trigonal Se, (0001) plane strained biaxially by +1% by PBE+D3(BJ) -> lattice constant a 4.103 Å, lattice parameter c 5.106 Å, crystallographic density Dx 5.286 g/cm3, ⟨dNN⟩ 2.439 Å, shortest center-to-vertex distance in the Se coordination polyhedron 2.439 Å, first-shell Se bond distance (max.) 2.439 Å; vs lab value: unstrained Se (grey, P3121): density = 4.82 g/cm³ (293 K); unstrained Se (γ, P3121): a = 4.36, c = 4.96 Å